First-principles data

DFT-r2SCAN run on Sc7NiCl12 (space group R-3), neutral Sc_i, 40-atom cell finished: displacement d_max of the most displaced host atom = 0.209 Å
DFT-HSE06 run on alpha-Ge3N4, Rh_Ge (site 2 of 2), 1 in 12 finished: theoretical width of the largest electronic gap close to EF = 1.811 eV, theoretical energy gap between occupied and unoccupied states = 1.811 eV, total magnetic moment per cell = 1 μB, largest atomic spin magnetic moment = 0.467 μB
HSE12 run on RuIr4 (space group I4/m) finished: theoretical bandgap = 0.00 eV
N12 run on SrRuTeO6 (space group P312), N_O, 1 in 18 (remark: doubtful: it includes the strain energy of another functional's geometry) finished: energy of substitution = 3.27 eV